HSE06 hybrid DFT gives SnPb4HgSe6 [C2, No. 5] (remark: doubtful: it includes the strain energy of another functional's geometry) an energy of mixing from Sn5HgSe6 and Pb5HgSe6 in the C2/m structure of -0.825 meV/atom.